DFT results

- La2GaAlO6 (space group #12), biaxially strained by +1% in the (001) plane: DFT-LDA energy relative to the unstrained cell 2.558 meV/atom, mean in-plane stress, positive in tension 3.971 GPa
- K2TaNbO6 (space group #225), biaxially strained by -2.4% in the (001) plane, cell otherwise fixed: GGA-PBE energy relative to the unstrained cell 24.49 meV/atom, mean in-plane stress, positive in tension -13.14 GPa
- monoclinic In2Ge2O7, +1.6% uniaxial strain parallel to [100]: PET-OMat-S (machine-learned potential) energy relative to the unstrained cell 1.327 meV/atom, uniaxial stress, positive in tension 1.976 GPa
- Ti2AgCu (space group #99), biaxially strained by -0.75% in the (001) plane: EAM (force field) (remark: doubtful: it relaxed to a cell whose proportions differ from the given one's by over 8%) energy relative to the unstrained cell 0.149 meV/atom, mean in-plane stress, positive in tension -0.191 GPa
- Hf3TaS6Se2, free-standing 2D crystal, under an in-plane biaxial strain of +6%: MACE-MPA-0 (machine-learned potential) energy relative to the unstrained cell 64.68 meV/atom, mean in-plane stress, positive in tension 3.954 N/m
- ZnCu2 (space group #139), biaxially strained by +1% in the (001) plane: PET-MAD-S 1.6 (machine-learned potential) energy relative to the unstrained cell 0.439 meV/atom, mean in-plane stress, positive in tension 0.625 GPa
- Tl2ClI, free-standing 2D crystal, under an in-plane biaxial strain of +1.5%: rSCAN energy relative to the unstrained cell 1.871 meV/atom, mean in-plane stress, positive in tension 0.376 N/m
- Sn3SiGe4 (space group #8), biaxially strained by +0.5% in the (001) plane: GGA-PBE energy relative to the unstrained cell 0.289 meV/atom, mean in-plane stress, positive in tension 0.465 GPa
- NaLuS2 (space group R-3m), +1.5% uniaxial strain along [1-100]: PET-MAD-S 1.6+D3(BJ) (machine-learned potential) energy relative to the unstrained cell 1.584 meV/atom, uniaxial stress, positive in tension 1.606 GPa
- ScInN2 (space group C2/m), +2.25% biaxial strain in the (001) plane, other dimensions held: DFT-LDA (remark: doubtful) energy relative to the unstrained cell 17.20 meV/atom
- Sr2HfRuO6 (space group #87), +2.4% uniaxial strain parallel to [100]: SevenNet-l3i5 (machine-learned potential) energy relative to the unstrained cell 3.863 meV/atom, uniaxial stress, positive in tension 3.945 GPa
- C40 TaSi2 (space group P6422), -3% uniaxial strain along [1-100]: PET-OMAD-S (machine-learned potential) energy relative to the unstrained cell 13.21 meV/atom, uniaxial stress, positive in tension -10.25 GPa